Computed values

| formula | system | functional | remark | core-level Ge 3d5/2 binding energy (from the vacuum level of the adsorbate-free surface, calibrated to one measured line) [eV] | core-level Ge 3d5/2 binding-energy shift (relative to the substrate's own line) [eV] | initial-state part of the Ge 3d5/2 shift (relative to the substrate's own line) [eV] | final-state (screening) part of the Ge 3d5/2 shift (relative to the substrate's own line) [eV] |
|---|---|---|---|---|---|---|---|
| bare Ge(100), with buckled dimers (p(2×2)) | surface Ge atom (bonded to 3 Ge, and to Cl of the adsorbate; 0.6 Å below the adsorbate-free surface's top heavy atom) beside intact adsorbed AlCl3, coverage 0.78 per nm² | r2SCAN ΔSCF on r2SCAN+rVV10 geometries | its lab check passed, but had no case like this; a 3p hole stands in for the 3d one | 34.19 | 0.39 | 0.30 | 0.09 |